At the PBEsol level, ScSn (Cmcm) shows an electronic density of states near the Fermi level (within about 0.2 eV) of 0.590 states/eV per atom, an average electron speed at the Fermi level of 4.253 10⁵ m/s, a Drude ħω_p (rms average over x, y and z) of 3.635 eV and a ρ × λ (directional average) of 16.85 10⁻¹⁶ Ω m². At the PBEsol level, RhIrFeW (I-4m2) shows an electronic density of states near the Fermi level (within about 0.2 eV) of 0.692 states/eV per atom, an average electron speed at the Fermi level of 4.286 10⁵ m/s, a DOS spin polarization near E_F of 0.33 %, an arithmetic mean of the Voigt and Reuss shear moduli of 158.8 GPa, a Young's modulus (Voigt–Reuss–Hill average) of 404.5 GPa and a C11 of 411.7 GPa. At the HSE06 level, Sc2Pd2CuAu (Amm2) (on the lattice of Sc2Pd2AgAu) shows an electronic density of states near the Fermi level (within about 0.2 eV) of 0.486 states/eV per atom. According to HSE06, Al2Ga2N3As (Pmm2) has an electronic density of states near the Fermi level (within about 0.2 eV) of 0.053 states/eV per atom. According to PBEsol+U, NiVEuAs2 (I-4m2) has an electronic density of states near the Fermi level (within about 0.2 eV) of 0.575 states/eV per atom, a DOS spin polarization near E_F of 66.69 % and a largest atomic spin magnetic moment of 6.736 Bohr magnetons. At the r²SCAN+D3(BJ) level, AlPt5 (P-62m) (lattice fixed to that of Pt5In) shows an electronic density of states near the Fermi level (within about 0.2 eV) of 0.977 states/eV per atom. According to PBEsol, AlCoTi (I4mm) (-1.5% axial strain along [001] at fixed cross-section) has an electronic density of states near the Fermi level (within about 0.2 eV) of 0.935 states/eV per atom, an average electron speed at the Fermi level of 2.264 10⁵ m/s, a Drude ħω_p (rms average over x, y and z) of 3.449 eV, an ab-plane unscreened plasma frequency of 3.327 eV, a c-axis unscreened plasma energy of 3.680 eV and a ρ × λ (directional average) of 12.26 10⁻¹⁶ Ω m². According to r2SCAN, PtV5 (C2/m) (lattice fixed to that of Ta5Pt) has an electronic density of states near the Fermi level (within about 0.2 eV) of 1.077 states/eV per atom. According to LDA, MgPd2Cu (P4/mmm) has an electronic density of states near the Fermi level (within about 0.2 eV) of 0.215 states/eV per atom and an average electron speed at the Fermi level of 7.919 10⁵ m/s. At the r²SCAN+SOC level, MoZn3 (Pm-3m) shows an electronic density of states near the Fermi level (within about 0.2 eV) of 0.214 states/eV per atom. At the LDA level, PtIr2Sc4 (R-3m) shows an electronic density of states near the Fermi level (within about 0.2 eV) of 0.516 states/eV per atom. According to AM05, AlNi2Ta (P4/mmm) has an electronic density of states near the Fermi level (within about 0.2 eV) of 0.691 states/eV per atom. According to optPBE-vdW, MgZnPt2Sr (I-4m2) has an electronic density of states near the Fermi level (within about 0.2 eV) of 0.362 states/eV per atom. According to r2SCAN, Cu2TaTi (Pmmm) has an electronic density of states near the Fermi level (within about 0.2 eV) of 0.912 states/eV per atom and an average electron speed at the Fermi level of 4.103 10⁵ m/s. At the LDA level, K3RbN4F2 (Cm) (5 GPa) shows an electronic density of states near the Fermi level (within about 0.2 eV) of 0.368 states/eV per atom. According to PBEsol, NiSi (Pmmn) has an electronic density of states near the Fermi level (within about 0.2 eV) of 0.276 states/eV per atom and an average electron speed at the Fermi level of 5.874 10⁵ m/s. According to r2SCAN, GeSiC (P3m1) (3 GPa) has an electronic density of states near the Fermi level (within about 0.2 eV) of 0.173 states/eV per atom. According to HISS, Hf4AsSnN2 (P-6m2) has an electronic density of states near the Fermi level (within about 0.2 eV) of 0.228 states/eV per atom. According to PBEsol, A15 InNb3 (ε_biax = -1% in the (110) plane) has an electronic density of states near the Fermi level (within about 0.2 eV) of 1.440 states/eV per atom, an E(ε) − E(0) of -0.968 meV/atom and an average in-plane stress (tensile positive) of -0.518 GPa. At the LDA level, IrNbTa2 (Fm-3m) shows an electronic density of states near the Fermi level (within about 0.2 eV) of 0.444 states/eV per atom and an average electron speed at the Fermi level of 3.691 10⁵ m/s. According to rev-vdW-DF2, AgPdZn3 (C2/c) has an electronic density of states near the Fermi level (within about 0.2 eV) of 0.285 states/eV per atom. At the HISS level, AlGaNbTi (Pmmm) shows an electronic density of states near the Fermi level (within about 0.2 eV) of 0.365 states/eV per atom and an average electron speed at the Fermi level of 7.001 10⁵ m/s. At the OFR2 level, SnSeTe (P-3m1) (remark: doubtful) shows an electronic density of states near the Fermi level (within about 0.2 eV) of 0.669 states/eV per atom. At the SCAN level, InMoHf2 (P4/mmm) (6 GPa) shows an electronic density of states near the Fermi level (within about 0.2 eV) of 0.485 states/eV per atom and an average electron speed at the Fermi level of 4.639 10⁵ m/s.